We ran r2SCAN+rVV10 on the etch step (*Si)2(*SiF)SiF → (*Si)2SiF2 + *Si (F moving from its neighbour; once the site has reacted with 1 F2) on bare Si(100), with buckled dimers (p(2×2)) (1.18 nm² cell) and found that its zero-point vibrational energy correction to the activation barrier is -0.04 eV and its zero-point correction to the reaction energy is -0.02 eV.

When the reaction Si2Cl6(g) + H* → SiCl3* + SiHCl3(g) (exchange with a surface group; the two bonds swap partners) at a surface Ge atom next to Si on H/Si(001)-(2×1) surface (2.36 nm² cell) is calculated with r2SCAN+rVV10, the zero-point vibrational energy (ZPVE) correction to the barrier from the adsorbed state is -0.04 eV, the zero-point correction to ETS − E(separated reactants) is -0.02 eV, the vibrational zero-point contribution to the adsorption energy ΔE_ads in the pre-reaction complex is 0.02 eV and the ΔZPE (separated reactants → separated products) is 0.03 eV.

We ran r2SCAN+rVV10 on the etch step (*O)2SiF2 + HF(g) → (*O)SiF3 + *OH (HF breaking the Si-O back bond, with a neighbouring group of the surface as the proton's relay) on OH-terminated a-SiO₂, 4.1 OH/nm² (at a site where one Si atom starts bonded to F at 1.58, F at 1.58, O at 1.59, O at 1.61 Å, 1.45 nm² cell) (remark: one patch of a glass that a learned potential made; one site of one small amorphous model; the surface is metastable, as it has a lower form) and found that its zero-point energy contribution to the activation energy from the adsorbed state is -0.11 eV, its zero-point contribution to the energy of the transition state above the separated reactants is -0.01 eV and its ZPE contribution to the adsorption energy of the unreacted adsorbed state is 0.1 eV.